Simulation summary

When the initial uptake of bis(ethylcyclopentadienyl)ruthenium after the inhibitor diethyl sulfide (100 Pa; a full layer wherever it stays) on bare Cu(111) versus methylated amorphous SiO2 (a model of SiOCH), with 2.8 Si-CH3 and 1.4 OH per nm² (precursor at 10 Pa) is calculated with transition-state theory on rev-vdW-DF2//r²SCAN+rVV10 (no better than guessing on published processes) (remark: this method missed its lab check on sticking probabilities; first steps on ideal surfaces, not a film's selectivity; one patch of a glass that a learned potential made; the limits are for a further step that takes 1 s or no time; the slab may have a lower form; this approach missed its lab check on selectivity; uptake on Cu(111) is rough; uptake on SiOCH may be too high), the lower bound on the uptake rate on Cu(111) relative to that on SiOCH at 150 °C, as log10 is 12.1, the lower bound on the uptake rate on Cu(111) relative to that on SiOCH at 250 °C, as log10 is 11.2, the lower bound on the uptake rate on Cu(111) relative to that on SiOCH at 350 °C, as log10 is 8.9, the upper limit of log10 of the uptake rate on Cu(111) over that on SiOCH at 150 °C is 17.2, the upper limit of log10 of the uptake rate on Cu(111) over that on SiOCH at 250 °C is 13.0 and the upper limit of log10 of the uptake rate on Cu(111) over that on SiOCH at 350 °C is 10.4.